First-principles data

r²SCAN with a full core hole run on amorphous oxide of In and Zn in the atomic ratio 2:1, O atom (of a hydroxyl; neighbours In at 2.25 Å (which has 6 O), In at 2.29 Å (6 O), In at 2.30 Å (6 O); H at 0.983 Å; 0.98 Å from the defect) at interstitial H (charge +1; as a hydroxyl; nearest metals Zn at 2.4 Å, In at 2.5 Å, In at 2.6 Å, In at 2.7 Å and Zn at 2.8 Å), 1 eV broadening applied, energy calibrant: measured ZnO peak (remark: such values missed their lab check; a learned potential made the glass) finished: oxygen K-edge photoabsorption onset (defined by σ reaching 0.25 Mb) = 533.55 eV, center of mass of the O K-edge XAS spectrum between 528 and 548 eV = 538.95 eV, position of the 1st of 3 absorption peaks at the O K edge = 535.3 eV, O K-edge NEXAFS peak energy (2nd peak out of 3) = 537.5 eV, E_peak (O K-edge absorption, peak 3 of 3) = 544.6 eV
r²SCAN+rVV10 run on amorphous SiO2 surface with 4.1 fluorine atoms per square nanometer, etch step (*O)2SiF2 + CH3F(g) → (*O)SiF3 + *OCH3 (CH3F breaking the Si-O back bond; once the site has reacted with 1 HF), Si site, starting coordination 2 F (1.56, 1.57 Å) + 2 O (1.60, 1.60 Å), rupture of the 1.60 Å bond, lateral cell area 1.45 nm² (remark: one patch of a glass that a learned potential made; one site of one small amorphous model; the surface is metastable, as it has a lower form; charges from the smooth valence density) finished: Bader effective charge of the reacting Si atom at the reaction's saddle point = 3.29 e, Bader effective charge of the reacting O atom at the reaction's saddle point = -1.51 e, Bader effective charge of the reacting C atom at the reaction's saddle point = 0.05 e, Bader effective charge of the reacting F atom at the reaction's saddle point = -0.78 e
optB88-vdW//rev-vdW-DF2 run on reaction Ir(C2H4)2(Cp)* → Ir(C2H4)(Cp)* + C2H4* on Ir(211) precovered with 5.5 H per nm², simulation cell of 1.82 nm² in the surface plane (remark: the same calculation in rev-vdW-DF2 missed its lab check on clean surfaces' barriers; the clean surface was searched harder than the layer; the clean surface's value is doubtful) finished: ETS(covered) − ETS(clean), both relative to the gas phase = 1.92 eV
r²SCAN with a full core hole run on amorphous oxide of In and Ga in the atomic ratio 1:5, O atom (neighbours Ga at 1.83 Å (which has 4 O), Ga at 1.88 Å (4 O), Ga at 2.14 Å (5 O)), defect-free, melt-quenched sample 2, broadened by 1 eV, energy scale aligned to the experimental peak of ZnO (remark: such values missed their lab check; a learned potential made the glass) finished: oxygen K-edge photoabsorption onset (defined by σ reaching 0.25 Mb) = 532.42 eV, center of mass of the O K-edge XAS spectrum between 528 and 548 eV = 538.55 eV, position of the 1st of 2 absorption peaks at the O K edge = 534.8 eV, O K-edge NEXAFS peak energy (2nd peak out of 2) = 538.9 eV
LAK on r²SCAN geometries run on amorphous oxide of In and Ga in the atomic ratio 1:2, Ga atom (with a share of the trapped electrons; neighbours O at 1.92, 1.94 and 1.95 Å; nearest metal Ga at 2.68 Å; 1.64 Å from the defect) at an O vacancy (charge 0; the missing O was bonded to 3 Ga; nearest metals Ga at 1.5 Å, Ga at 1.6 Å, Ga at 2.6 Å, In at 3.1 Å and Ga at 3.4 Å) (remark: such values missed their lab check; a learned potential made the glass) finished: ⁷¹Ga quadrupole coupling constant (C_Q) = -24.1 MHz, EFG asymmetry parameter η = 0.72
r2SCAN run on Ta5N6 [No. 193], interstitial La atom (La_i) (remark: not checked against measurements; the ideal crystal is unstable in this method) finished: solution energy of La relative to bulk La = 2.44 eV
PBEsol on HSE06 geometries run on zircon-type hafnium(IV) silicate, vacancy-Ti pair (VO–TiHf), charge +1, spin 1/2, about Cs symmetry, nucleus: Si with 4 O at 1.63 to 1.65 Å, 3.56 Å from the atom with the most spin finished: atomic spin population (Voronoi partitioning) = 0.003 electrons
PBEsol run on MoSi2 [I4/mmm], antisite disorder, long-range order parameter 0.90, where 1 is ordered and 0 random, begun with parallel moments (remark: relaxed without spin) finished: ρ_calc = 6.25 g/cm^3, volume change relative to the perfect crystal with the same number of lattice sites (uncertainty at least 0.5 percentage points) = 1.5 %
PBE0-D3(BJ)//ωB97X-D3(BJ) run on the reactant complex of the gas-phase reaction Si(OCH3)3(CH2CH2CH3) + Si(OH)(OSiH3)3 → Si(OH)(OCH3)2(CH2CH2CH3) + Si(OCH3)(OSiH3)3, singlet; second reactant: a molecular model of a lone silanol; surface modeled: silica (remark: not checked against measurements) finished: relative enthalpy at 298 K (vs. separated reactants) = -52.6 kJ mol⁻¹
HSE06 on r²SCAN geometries run on amorphous oxide of In and Ga in the atomic ratio 2:1, O atom (bonded to 2 In and 1 Ga at 1.92 to 2.18 Å), no defects, quench #4 (remark: such values missed their lab check; a learned potential made the glass) finished: ¹⁷O C_Q = 5.09 MHz
r2SCAN run on RuTi [No. 221], bound C–vacancy pair, with the vacancy on the Ru site,, 1 Ru and 4 Ti around the carbon atom finished: ħω_min of the three C normal modes (frozen host) = 64 meV, ħω_2 of C in the frozen host (ω1 ≤ ω2 ≤ ω3) = 76 meV, ħω_max of the three C modes (fixed host) = 76 meV
HSE06 run on an O vacancy with added SH near the interface of amorphous SiO2 on amorphous InGaZnO4, 0.8 Å into the amorphous InGaZnO4 from interface 1 (remark: one site in one model; a metastable level; the glass itself may hold the carrier; the passivant doesn't stay bonded at the defect; includes a wider rearrangement of the stack; an unsure charge correction; this method missed its lab check) finished: trap energy ET − EV for the +3/+2 transition, with respect to the a-InGaZnO4 valence band = 2.12 eV